compound; system; theory; result
As1 Ga1 Si1 Te1; free-standing 2D crystal; HSE06+D3; computed Eg^dir 1.963 eV
At2 Pb1; free-standing 2D crystal, two layers, parallel, At over Pb; HSE12; computed Eg^dir 2.781 eV
B1 Se1; free-standing 2D crystal, two layers, turned 180°, Se over a hollow; HSE06+D3; "computed Eg^dir 4.007 eV; binding energy per unit area between the two layers 0.211 J/m2"
Sc2Se3; sheet, two layers, parallel, Se over a deeper Se; DFT-LDA; computed Eg^dir 1.799 eV